Computed values

A15 Nb3Ir, Lu substituting for Nb, on 1 of 24 sublattice sites
functional: HSE06
electronic DOS in a window of about ±0.4 eV centered on the Fermi energy: 0.447 states/eV per atom